Within HSE06, NaBaIrH6 (F-43m) is found to have a calculated minimum direct band gap of 4.59 eV. Within HSE06, Cs2Hf(BO3)2 (R-3m) is found to have a calculated minimum direct band gap of 5.71 eV. YAgS2 (R-3m) was studied in HSE06, where its calculated minimum direct band gap equals 3.27 eV. CaTiN2 (Pmmn) was studied in HSE06, where its calculated minimum direct band gap equals 1.84 eV. Within HSE06, Sn2(BO3)Cl (P321) is found to have a calculated minimum direct band gap of 3.90 eV. Within HSE06, BaGa3SCl3 (Pm-3m) is found to have a calculated minimum direct band gap of 1.15 eV. Within HSE06, Ti2Ru3Sb2 (R3m) is found to have a calculated minimum direct band gap of 1.41 eV. When TlSbSe2 (monoclinic, P21) is measured, the band gap is 0.82 eV (single crystal). Within HSE06, TlSbSe2 (P63mc) is found to have a calculated minimum direct band gap of 0.26 eV.